Crystal & Case & Theory & Remark & Result \\
\hline
trimethylsilylated α-cristobalite SiO$_2$(101) (2.4 OSiMe3/nm², 2.4 OH/nm²) & surface Si atom (bonded to O and 2 C, and to O of the adsorbate; 1.3 Å below the adsorbate-free surface's top heavy atom) beside reacted hexafluoroacetylacetone (enol) (turned into C6H5F6O2 (with CH3 from the slab, on Si)), coverage 0.61 per nm² & r2SCAN+rVV10 & one of several forms of this termination; other products may be lower & bond length Si-O 1.65 Å; bond length Si-C 1.85 Å; bond length Si-O (to the adsorbate) 1.66 Å \\
Cl-passivated Si(100)-2×1 with each dimer atom bonded to one Cl & AsH3 adsorbed, 1.18 nm² cell & HSE06-D3(BJ)//r2SCAN+rVV10 & not checked against measurements & molecular adsorption energy (negative if bound) -0.20 eV \\
amorphous ternary oxide containing gallium and zinc in a mole ratio of 1 to 2 & Zn atom (bonded to 5 O at 1.99 to 2.13 Å), defect-free, quenched sample 1 & r2SCAN with semicore states & such values missed their lab check; a learned potential made the glass & quadrupole coupling C_Q of ⁶⁷Zn 14.6 MHz \\
strontium–zirconium neutral-atom pair in isolation & lowest electronic state found, head-on collision, by centre-of-mass energy & scalar-relativistic ωB97M-V & not checked against measurements & distance of closest approach (at 1 eV) 2.419 Å; distance of closest approach (at 3 eV) 2.074 Å; distance of closest approach (at 10 eV) 1.770 Å; distance of closest approach (at 30 eV) 1.485 Å; distance of closest approach (at 100 eV) 1.179 Å; distance of closest approach (at 300 eV) 0.909 Å \\